electron-impact ion-pair formation from gas-phase Pt(CO)₄ producing Pt(CO)₃⁻ and CO⁺ / PBE0-D3(BJ)//ωB97X-D3(BJ) (remark: not checked against measurements) / 0 K thermochemical threshold energy: 13.29 eV
the gas-phase ion-pair formation e⁻ + InF3 → InF2⁺ + F⁻ + e⁻ / B2GP-PLYP-D3(BJ)//ωB97X-D3(BJ) (remark: not checked against measurements) / 0 K thermochemical threshold energy: 10.00 eV
gas-phase dissociative electron attachment e⁻ + MoO2(NMe2)2 → MoO2(NMe2)⁻ + NMe2 / r²SCAN-D4//ωB97X-D3(BJ) (remark: not checked against measurements) / 0 K thermochemical threshold energy: 1.95 eV
gas-phase DEA reaction SF₄Br + e⁻ → SF₃Br⁻ + F / ωB97M-V//ωB97X-D3(BJ) (remark: not checked against measurements; a species has a lower, rearranged form; the neutral has a lower form) / 0 K thermochemical threshold energy: -1.03 eV
the gas-phase dissociative electron attachment e⁻ + AlI3 → AlI2⁻ + I / B2GP-PLYP-D3(BJ)//ωB97X-D3(BJ) (remark: not checked against measurements) / 0 K thermochemical threshold energy: 0.77 eV
electron-impact fragmentation of Se(SiH₃)Cl gas into the cation Se(SiH₃)⁺ and the atomic anion Cl⁻ / ωB97M-V//ωB97X-D3(BJ) (remark: not checked against measurements) / 0 K thermochemical threshold energy: 8.03 eV
the gas-phase dissociative electron attachment e⁻ + MeOH → OCH3 + H⁻, parent molecule: methanol / r²SCAN-D4//ωB97X-D3(BJ) (remark: not checked against measurements) / 0 K thermochemical threshold energy: 3.47 eV
gas-phase dissociative ionization e⁻ + SeCl(OiPr) → Se(OiPr)⁺ + Cl + 2 e⁻ / ωB97M-V//ωB97X-D3(BJ) (remark: not checked against measurements) / 0 K thermochemical threshold energy: 11.02 eV
dissociative electron ionisation of an isolated RuH(PF₃)₂ molecule giving neutral Ru(PF₃)₂, H⁺ and 2 outgoing electrons / B2GP-PLYP-D3(BJ)//ωB97X-D3(BJ) (remark: not checked against measurements; a ground state's spin is unsure) / 0 K thermochemical threshold energy: 16.39 eV
gas-phase dissociative electron attachment e⁻ + Sn(iPr)(NMe2)2 → Sn(NMe2)2 + iPr⁻ / r²SCAN-D4//ωB97X-D3(BJ) (remark: not checked against measurements) / 0 K thermochemical threshold energy: 1.00 eV
loss of H⁻ from Si(O)H(OH) on gas-phase electron attachment to leave neutral SiO(OH) / CCSD(T)//ωB97X-D3(BJ) (remark: not checked against measurements) / 0 K thermochemical threshold energy: 3.04 eV
gas-phase dissociative electron attachment e⁻ + HfCp2Me2 → HfCpMe2⁻ + Cp / r²SCAN-D4//ωB97X-D3(BJ) (remark: not checked against measurements) / 0 K thermochemical threshold energy: 4.01 eV
gas-phase ion-pair formation e⁻ + GaEt2Cl → GaEtCl⁻ + C2H5⁺ + e⁻ / B2GP-PLYP-D3(BJ)//ωB97X-D3(BJ) (remark: not checked against measurements) / 0 K thermochemical threshold energy: 9.19 eV
gas-phase ion-pair formation e⁻ + W(CO)(PH3) → W(PH3)⁻ (rearranged) + CO⁺ + e⁻ / CCSD(T)//ωB97X-D3(BJ) (remark: not checked against measurements) / 0 K thermochemical threshold energy: 13.44 eV
e + ReO₃H → O + ReO₂H+ + 2e (dissociative ionization, gas phase) / B2GP-PLYP-D3(BJ)//ωB97X-D3(BJ) (remark: not checked against measurements) / 0 K thermochemical threshold energy: 16.05 eV
loss of H⁻ from HOCl on gas-phase electron attachment to leave neutral ClO / B2GP-PLYP-D3(BJ)//ωB97X-D3(BJ) (remark: not checked against measurements) / 0 K thermochemical threshold energy: 3.44 eV